According to DFT-LDA, tetragonal AuCs5O2Se (space group P4/mmm, tetragonal) (remark: without LO-TO splitting) has a highest optical phonon frequency at Γ of 609 cm^-1. According to r2SCAN meta-GGA, cubic CuRuHfMg (space group F-43m, cubic) has a ρ_calc of 9.633 g cm⁻³, a mean nearest-neighbor separation of 2.740 Å, a cell parameter a of 6.327 Å and a mean distance between the copper site and the 8 closest atoms of 2.740 Å.